Computed values

- bare Rh(111) slab, Cl atom (bonded to 3 Rh of the surface) of the adsorbed product of the step AlCl3 → AlCl2* + Cl*, at a coverage of 1.01/nm²: r2SCAN+rVV10 (remark: the product may have lower forms) bond length Cl-Rh (to the surface) 2.43 Å, height above the adsorbate-free surface's top heavy atom 1.9 Å